We ran r²SCAN+rVV10 on the reaction aniline → NHPh* + H* (by N-H scission, opening one of the surface's Si-O bonds) on α-cristobalite SiO2(101) with 4.9 Si-H per nm² (1.63 nm² cell) and found that its atoms-in-molecules (AIM) charge of the reacting Si atom at the transition state is 3.20 e, its atoms-in-molecules (AIM) charge of the reacting O atom at the transition state is -1.55 e, its atoms-in-molecules (AIM) charge of the reacting N atom at the transition state is -1.46 e and its atoms-in-molecules (AIM) charge of the reacting H atom at the transition state is 0.61 e. We ran r²SCAN+rVV10 on the reaction F* + MoCl5 → Cl* + MoFCl4 on amorphous Si3N4 with 4.3 F and 4.3 NH per nm² (1.16 nm² cell) (remark: one patch of a glass that a learned potential made; the slab has a lower form) and found that its atoms-in-molecules (AIM) charge of the reacting Si atom at the transition state is 3.15 e, its atoms-in-molecules (AIM) charge of the reacting F atom at the transition state is -0.76 e, its atoms-in-molecules (AIM) charge of the reacting Mo atom at the transition state is 2.18 e and its atoms-in-molecules (AIM) charge of the reacting Cl atom at the transition state is -0.63 e.